Simulation summary

TiCuAl (space group Immm) by AM05 → density of states N(E) averaged over approximately EF ± 0.2 eV 0.930 states/eV per atom
W3Cr (space group Fm-3m) by r2SCAN+SOC → density of states N(E) averaged over approximately EF ± 0.2 eV 0.434 states/eV per atom
HfNbIn (space group I4mm) by rev-vdW-DF2 → density of states N(E) averaged over approximately EF ± 0.2 eV 1.103 states/eV per atom, average band velocity magnitude at EF 2.353 10⁵ m/s
Ga (space group Cmcm) by PBEsol → density of states N(E) averaged over approximately EF ± 0.2 eV 0.347 states/eV per atom, average band velocity magnitude at EF 14.14 10⁵ m/s
WC-type NbN (space group P-6m2), 2.5 GPa by LDA → density of states N(E) averaged over approximately EF ± 0.2 eV 0.129 states/eV per atom
ordered Pb2Ge1.5Si1.5 (space group Imm2) by r2SCAN+rVV10 → density of states N(E) averaged over approximately EF ± 0.2 eV 0.126 states/eV per atom
Hf2N (space group I41/amd) by r²SCAN → density of states N(E) averaged over approximately EF ± 0.2 eV 0.409 states/eV per atom
V4Ta (space group R-3m) by PBEsol → density of states N(E) averaged over approximately EF ± 0.2 eV 1.624 states/eV per atom, modulus of rigidity (Hill average) 42.55 GPa, isotropic Young's modulus in the Voigt–Reuss–Hill (VRH) scheme 119.1 GPa, elastic tensor component C11 247.6 GPa, elastic tensor component C12 173.8 GPa, elastic tensor component C13 169.3 GPa